Computed values

With r2SCAN, we obtain for a Ga atom (with a share of the trapped electrons; neighbours O at 1.84, 1.84 and 1.86 Å; nearest metal In at 2.57 Å; 3.54 Å from the defect) at interstitial H (charge -1; as a hydroxyl; nearest metals Zn at 2.6 Å, Zn at 2.7 Å, Zn at 2.8 Å, In at 2.9 Å and In at 3.3 Å) in amorphous InGaZnO4 (cooled at 270 K/ps) (remark: not checked against measurements; a learned potential made the glass; metals trap two of the electrons, and in HSE06 such forms are almost never as stable as charge +1; includes a lasting rearrangement of the glass; without the cell's charged background, about 0.2 eV higher per unit of positive charge; with the core hole its sign may differ) an initial-state contribution to the Ga 1s binding energy shift from the average over Ga atoms in the defect-free film of -0.28 eV and a Ga 1s binding energy shift in the initial-state approximation, relative to the same atom without the defect of -0.19 eV.